* H₂O on the (101) surface of α-cristobalite SiO₂ carrying 4.9 OCH₃ groups per nm², coverage 0.61 per nm², intact: ωB97M-V//r2SCAN+rVV10 (remark: not checked against measurements; at best metastable, as a reacted form is lower in r2SCAN+rVV10) adsorption energy (negative if bound) -0.44 eV
* SiH3(NMe2) adsorbed on bare monoclinic ZrO2(-111), coverage 0.75 per nm², intact: RPBE-D3//r2SCAN+rVV10 (remark: not checked against measurements) adsorption energy (negative if bound) -1.24 eV
* atomic F adsorbed on Ge(100)-(2×1), with one H on each dimer atom, coverage 0.78 per nm²: RPBE-D3//r2SCAN+rVV10 (remark: not checked against measurements; a bond of the surface opens) adsorption energy (negative if bound) -3.12 eV, adsorption energy (against half a free F2 molecule) -2.14 eV
* N₂ adsorbed on the clean anatase TiO₂(101) surface, coverage 0.86 per nm², intact: HSE06-D3//r2SCAN+rVV10 adsorption energy (negative if bound) -0.32 eV